First-principles data

* amorphous multicomponent oxide with In, Ga and Zn cations in a mole ratio of 2:1:1, O atom (bonded to 3 In and 1 Zn; 3.12 Å from the defect) at an O vacancy holding one H (charge -1; as H on metal; the missing O was bonded to 3 In and 1 Zn; nearest metals Zn at 1.9 Å, In at 2.2 Å, In at 2.2 Å, In at 2.8 Å and Zn at 3.5 Å): HSE06 on r²SCAN geometries (remark: such values missed their lab check; a learned potential made the glass; it may ionize in a larger cell; metals trap two of the electrons, and in HSE06 such forms are almost never as stable as charge +1) nuclear quadrupole coupling constant C_Q of ¹⁷O 2.00 MHz